First-principles data

formula	space group	functional	MCIA on the iron (001) substrate for mismatch up to 2% [Å²]	ε_misfit on Fe(001) (best simple lattice match) [%]
9R hexagonal perovskite CsCoF3	-	DFT (r2SCAN)	123	7.5
copper nickel oxide Cu2Ni5O8	Immm	DFT (r2SCAN)	115	3.3